DFT results

Crystal	Symmetry	System	Method	Remark	Result
hydroxylated wurtzite ZnO(0001), with 5.6 bridging OH per nm², after adsorbing 1.8 HCl per nm²	-	1.08 nm² cell	r2SCAN+rVV10	a rebuilt layer, which a real surface needn't reach; the polar slab has an unscreened field	mean QTAIM (Bader) atomic charge of added H bonded to 1 O 0.63 e; average H–O distance for added H with 1 bonded O neighbours 0.993 Å
bare Si(100) slab with p(2×2) dimer buckling	-	N atom (in C2H6N; bonded to 2 C, and to Si of the surface) of reacted SiH3(NMe2) (split into SiH3 (on Si) and C2H6N (on Si)), coverage 0.85 per nm²	HSE06 ΔSCF on r2SCAN+rVV10 geometries	not checked against measurements; other products may be lower	core-level N 1s binding-energy shift (relative to N bonded to 2 C and Si in gaseous SiH3(NMe2)) -1.15 eV
α-cristobalite SiO2(101) with 2.4 OSiMe3 and 2.4 OH per nm²	-	etch step (*O)Si(CH3)3 + HCl(g) → *OH + SiCl(CH3)3(g) (HCl breaking the last Si-O back bond), 1.63 nm² cell	transition-state theory on HSE06-D3(BJ)//r2SCAN+rVV10	r2SCAN+rVV10 missed its lab check on barriers	log10 of the rate in s⁻¹ at which a free site reacts over the barrier with the gas at 1 Torr, 25 °C -21.0; log10 of the rate in s⁻¹ at which a free site reacts over the barrier with the gas at 1 Torr, 250 °C -11.1; log10 of the rate in s⁻¹ at which a free site reacts over the barrier with the gas at 1 Torr, 600 °C -5.8; log10 of the kinetic constant in s⁻¹ for the adsorbed molecule passing over the barrier at 25 °C -18.8; log10 of the kinetic constant in s⁻¹ for the adsorbed molecule passing over the barrier at 250 °C -5.7; log10 of the kinetic constant in s⁻¹ for the adsorbed molecule passing over the barrier at 600 °C 1.3
monoclinic InGaZnO4	P2/m	F-Li pair (F_O–Li_Zn), Ga and Zn ordered in rows, charge +2, spin 1, on the O site with 3 In and 1 Zn at a mean 2.12 Å, about C1 symmetry, nucleus: O with 1 Ga at 1.91 Å, 1 Li at 1.96 Å and 1 Zn at 2.03 Å, with the most spin, mean of 2 alike	DD-PBE0 on HSE06 geometries	-	isotropic hyperfine interaction with the oxygen-17 nucleus -25.3 MHz; uniaxial hyperfine constant b of the oxygen-17 nucleus (A∥ = a + 2b) -63.1 MHz; ¹⁷O nuclear quadrupole coupling e²Qq/h -13.3 MHz; Voronoi spin population of the atom 0.830 electrons